DFT results

Task: estimate the r2SCAN meta-GGA result for ordered NiGa0.75Al0.25 (P4/mmm).
Answer: g(EF) 0.40 per eV per atom

Task: estimate the r2SCAN+U result for Cr5O14Sr5 (R-3m).
Answer: g(EF) 0.39 per eV per atom

Task: estimate the r2SCAN meta-GGA result for BaMg2IrZn (P4/mmm).
Answer: g(EF) 0.52 per eV per atom

Task: estimate the r2SCAN meta-GGA result for Rh9Ir2Pd (P4/mmm).
Answer: g(EF) 1.16 per eV per atom

Task: estimate the r2SCAN meta-GGA result for CoGa2Sc2 (C2/m).
Answer: g(EF) 0.52 per eV per atom

Task: estimate the r2SCAN+rVV10 result for Na2PuZr2Se6 (C2/m).
Answer: g(EF) 0.36 per eV per atom

Q: What does r2SCAN meta-GGA give for PdY2Zn (P4/mmm)?
A: The g(EF) is 0.55 per eV per atom.

Task: estimate the r2SCAN meta-GGA result for Ag2BaSr2 (P4/mbm).
Answer: g(EF) 0.56 per eV per atom

Task: estimate the r2SCAN meta-GGA result for Al4Ca2Ge2Ni (I4/mmm).
Answer: g(EF) 0.30 per eV per atom

Task: estimate the r2SCAN meta-GGA result for CoLa6Pd2 (P2_1/c).
Answer: g(EF) 1.03 per eV per atom

Q: What does r2SCAN meta-GGA give for Ba2Ga6IrRu (Fm-3m)?
A: The g(EF) is 0.34 per eV per atom.

Task: estimate the r2SCAN meta-GGA result for Fe2Mn (Cmcm).
Answer: g(EF) 0.30 per eV per atom

Task: estimate the r2SCAN meta-GGA result for Bi2Rh2Sc7 (Imm2).
Answer: g(EF) 0.69 per eV per atom

Q: What does r2SCAN meta-GGA give for MnRhAu2 (I-4m2)?
A: The g(EF) is 0.58 per eV per atom.

Task: estimate the r2SCAN meta-GGA result for GaNi5Rh6 (Immm).
Answer: g(EF) 1.02 per eV per atom

Task: estimate the r2SCAN+rVV10 result for RhS6Ta2 (C2/m).
Answer: g(EF) 0.22 per eV per atom

Task: estimate the r2SCAN+rVV10 result for KSe6Zr2 (Immm).
Answer: g(EF) 0.074 per eV per atom

Q: What does r2SCAN meta-GGA give for Ca2Na3O6Zr (C2/m)?
A: The g(EF) is 0.54 per eV per atom.

Task: estimate the r2SCAN+rVV10 result for La3Sb2Y (Immm).
Answer: g(EF) 0.86 per eV per atom

Task: estimate the r2SCAN meta-GGA result for Al2Hf3N (P4_132).
Answer: g(EF) 0.57 per eV per atom

Task: estimate the r2SCAN meta-GGA result for Sb2Ti3V3 (R32).
Answer: g(EF) 1.08 per eV per atom

Q: What does r2SCAN meta-GGA give for Au3Ca4Ge (Pmm2)?
A: The g(EF) is 0.48 per eV per atom.

Task: estimate the r2SCAN meta-GGA result for YCo2Sb2 (P4/nmm).
Answer: g(EF) 0.52 per eV per atom

Q: What does r2SCAN meta-GGA give for YRh5In4 (P4/mmm)?
A: The g(EF) is 0.55 per eV per atom.